amorphous InGaZnO4, O atom (bonded to 1 In and 3 Zn; 2.86 Å from the defect) at an O vacancy (charge +2; the missing O was bonded to 1 Ga and 2 Zn; nearest metals Zn at 1.9 Å, Ga at 2.1 Å, Zn at 2.6 Å, Zn at 2.8 Å and Zn at 3.3 Å) / r2SCAN (remark: not checked against measurements; a learned potential made the glass; without the cell's charged background, about 0.2 eV higher per unit of positive charge; with the core hole its sign may differ) / initial-state O 1s binding-energy shift (relative to its element's mean in the defect-free film): 0.60 eV / initial-state O 1s binding-energy shift (relative to the same atom without the defect): 0.28 eV
4H-silicon carbide [P63mc, hexagonal], Ar interstitial defect / r2SCAN with HSE06 band edges (remark: the carriers may be the host's own; a lower state may be missing) / zero phonon line (hole capture at charge 0): 1.76 eV / relaxation energy (hole capture at charge 0): 0.63 eV / mean phonon energy (hole capture at charge 0): 85 meV / lower bound on the Huang Rhys factor (hole capture at charge 0): 7.4 / classical barrier to nonradiative capture (hole capture at charge 0): 0.51 eV / emission width at 300 K (hole capture at charge 0): 0.56 eV
α-cristobalite SiO2(101) with 4.9 ≡Si-OH per nm² (one OH per surface Si bearing it), etch step (*O)3Si(CH3) + F(g) → (*O)3Si(CH2•) + HF(g) (F• taking H), lateral cell area of 1.63 nm² / rev-vdW-DF2//r2SCAN+rVV10 (remark: not checked against measurements) / reaction energy (from the separated reactants to the separated products): -1.58 eV / reaction energy (from the separated reactants to the adsorbed products, before desorption): -2.14 eV / desorption energy of the gaseous product: 0.56 eV
SiC adsorbed on Mo(321) / rev-vdW-DF2 / net Bader charge on the adsorbate: -1.33 e / work function change on adsorption (one adsorbate per 1.11 nm²): 0.10 eV / highest harmonic wavenumber of the adsorbate: 548 cm-1
Rh [Fm-3m], Os on Rh's site at the 1/2⟨110⟩ edge dislocation, Burgers vector 1/2⟨110⟩, line along ⟨112⟩, glide plane (111), one defect per 9.3 Å of line / r2SCAN on PBEsol geometries (remark: this method missed its lab check in other metals) / binding energy to the dislocation (positive if they attract): 0.02 eV
*CH3NC(CH)O → *CH3NC(C)O + *H over Ru(10-11) / RPBE//rev-vdW-DF2 (remark: not checked against measurements) / reaction energy (each species adsorbed separately): -0.31 eV
monoclinic HfO2 [P21/c], interstitial Ag, in its lowest form at each charge / r2SCAN (remark: not checked against measurements) / lowest principal value of the elastic dipole (positive if it expands the crystal) (charge +3, Fermi level at the valence band top): 8.6 eV / middle principal value of the elastic dipole (positive if it expands the crystal) (charge +3, Fermi level at the valence band top): 17.3 eV / highest principal value of the elastic dipole (positive if it expands the crystal) (charge +3, Fermi level at the valence band top): 22.2 eV
bare TiN(100), ordered monolayer of the thiol C12H26S (R-SH → RS* + ½ H2, R = dodecyl), 3.2 molecules per nm², 2 per cell / optB88-vdW on rev-vdW-DF2 geometries (remark: not checked against measurements; noisy by about 0.05 eV) / work function of the uncoated surface: 3.19 eV
bare (110) face of tungsten, reaction SiH2(NEt2)2 → SiH(NEt2)2* + H* (SiH2(NEt2)2 = bis(diethylamino)silane) at a full inhibitor layer of butanethiol (bound by BuSH → C4H9* + S* + ½ H2; 2.7 per nm²), 1.48 nm² surface unit cell, gas-phase pressure of 10 Pa / transition-state theory on optB88-vdW//r2SCAN+rVV10 (remark: not checked against measurements; assumes that the H is carried off; from a constrained structure, not a true saddle; the inhibitors move aside, over an unknown barrier; the top may be a constrained point on the way into the layer; with estimated vibrations) / log10 of the net rate per site in s⁻¹, ignoring competing reactions (150 °C): -3.7 / log10 of the net rate per site in s⁻¹, ignoring competing reactions (250 °C): -3.6 / log10 of the net rate per site in s⁻¹, ignoring competing reactions (350 °C): -3.4
amorphous In-Zn-O with In:Zn = 1:2, O atom (bonded to 2 In and 2 Zn; 3.73 Å from the defect) at an O vacancy (charge 0; the missing O was bonded to 2 In and 2 Zn; nearest metals In at 2.0 Å, Zn at 2.0 Å, Zn at 2.1 Å, In at 2.4 Å and Zn at 3.4 Å) / LAK on r2SCAN geometries (remark: such values missed their lab check; a learned potential made the glass; it may ionize in a larger cell) / quadrupole coupling C_Q of ¹⁷O: -3.42 MHz
diamond cubic Si [Fd-3m], interstitial Tc, charge +1, atom: Tc with 10 Si at 2.43 to 2.74 Å, part of the defect / r2SCAN ΔSCF (remark: such values missed their lab check, which had only other elements; one k-point can split like atoms by about 0.3 eV) / initial-state part of the Tc 3d shift (relative to Tc on Si's site at charge -1): 1.87 eV
silicon nitride [P63/m, hexagonal], β-Si3N4 prototype, sheared along [2-1-10] on (01-10), all other stresses zero / r2SCAN / strain energy (at 19.2% shear strain): 146.7 meV/atom / strain energy (at 20.1% shear strain): 159.4 meV/atom
amorphous TiO2 with 4.1 OH per 100 Å² of surface, bis(ethylcyclopentadienyl)ruthenium adsorbed on a full inhibitor layer of acetylacetone (enol) (bound by Hacac + OH* → C5H7O2* + H2O; 2.0 per nm²), less one molecule per cell,, lateral cell area: 1.46 nm² / ωB97M-V//r2SCAN+rVV10 (remark: not checked against measurements; one patch of a glass that a learned potential made) / molecular adsorption energy (negative if bound): -1.09 eV